1. WO<sub>3</sub> (space group Pm-3m, no. 221): r²SCAN Debye temperature derived from elastic moduli 610.9 K [observed: WO3 (phase not stated): Debye temperature 380 K (1 to 55 K, calorimetric, heat capacity)]
2. CdInAlO4 (space group R3m): GGA-PBE Debye temperature derived from elastic moduli 371.6 K
3. Ga<sub>5</sub>PAs<sub>4</sub> (space group R3m, no. 160): PET-OMat-S (machine-learned potential) Debye temperature derived from elastic moduli 331.3 K
4. wurtzite CdS (space group P6<sub>3</sub>mc, no. 186): GGA-PBEsol Debye temperature derived from elastic moduli 214.4 K [observed: Debye temperature 210 K (300 K)]
5. rock-salt InN (space group Fm-3m, no. 225): PBE+D4 Debye temperature derived from elastic moduli 494.3 K [observed: InN (wurtzite, P63mc): Debye temperature 660 K (calorimetric, calorimetry)]
6. bct Sn (space group I4/mmm, no. 139): GGA-PBEsol Debye temperature derived from elastic moduli 149.7 K [observed: Sn (I41/amd): Debye temperature 200 K (calorimetric, limit T to 0 K)]
7. Al3PAs2 (space group P3m1), on the lattice of Ga3PAs2: GGA-PBE Debye temperature derived from elastic moduli 424.2 K
8. MgInAlO<sub>4</sub> (space group R3m, no. 160): GGA-PBE Debye temperature derived from elastic moduli 553.4 K